hafnium titanium phosphide HfTiP (P-62m, no. 189) by r2SCAN (remark: metallic, and in good metals electrons carry most of the heat) -> electronic thermal conductivity κe at 300 K estimated using the Wiedemann-Franz law 7.0 W m-1 K-1, K/μ 1.62, longitudinal sound velocity 5.88 km s⁻¹, transverse elastic wave velocity vt 3.42 km s⁻¹, average elastic wave velocity vm 3.80 km s⁻¹, Debye temperature θD 449 K, κL,min 1.1 W m-1 K-1
TaPdCu4 (F-43m) by r2SCAN (remark: metallic, and in good metals electrons carry most of the heat) -> electronic thermal conductivity κe at 300 K estimated using the Wiedemann-Franz law 18 W m-1 K-1, K/μ 2.22, longitudinal sound velocity 5.24 km s⁻¹, transverse elastic wave velocity vt 2.78 km s⁻¹, average elastic wave velocity vm 3.11 km s⁻¹, Debye temperature θD 396 K, κL,min 1.1 W m-1 K-1
intermetallic DyPtAl (Pnma, no. 62) by r2SCAN (remark: metallic, and in good metals electrons carry most of the heat) -> electronic thermal conductivity κe at 300 K estimated using the Wiedemann-Franz law 22 W m-1 K-1, K/μ 3.10, longitudinal sound velocity 4.02 km s⁻¹, transverse elastic wave velocity vt 1.91 km s⁻¹, average elastic wave velocity vm 2.15 km s⁻¹, Debye temperature θD 238 K, κL,min 0.60 W m-1 K-1
intermetallic Tm2Pd2Pb (P4/mbm, no. 127) by r2SCAN (remark: metallic, and in good metals electrons carry most of the heat) -> electronic thermal conductivity κe at 300 K estimated using the Wiedemann-Franz law 30 W m-1 K-1, K/μ 2.94, longitudinal sound velocity 3.44 km s⁻¹, transverse elastic wave velocity vt 1.66 km s⁻¹, average elastic wave velocity vm 1.87 km s⁻¹, Debye temperature θD 200 K, κL,min 0.49 W m-1 K-1